Crystal  Symmetry  Theory  Magnetization M [μB per atom]
monoclinic Zn2BeIn4Te9  C2, #5  r²SCAN+rVV10  0.00
orthorhombic ZrCo3Ge3  Fmmm, #69  DFT-r2SCAN  0.00
orthorhombic Mn2CoIrSi2  Pmn2_1, #31  DFT-r2SCAN  1.32
Ba3Nb2Mo2O12  I-42d  DFT-PBEsol  0.00
orthorhombic LaTa2NbN6  Pnma, #62  DFT-r2SCAN  0.00
tetragonal MgNi2H3  I4/mmm, #139  DFT-r2SCAN  0.00
tetragonal Mn2CoZn  P4/nmm, #129  DFT-r2SCAN  0.00
tetragonal CaMgPb  P4/nmm, #129  DFT-r2SCAN  0.00
BaCrRuH6  P43  DFT-r2SCAN  0.00
CuZrO3  P-1  DFT-r2SCAN  0.00
orthorhombic Y2FeS4  Pbam, #55  r²SCAN+rVV10  0.00
monoclinic Ba5NiO2  P2_1/m, #11  DFT-r2SCAN  0.00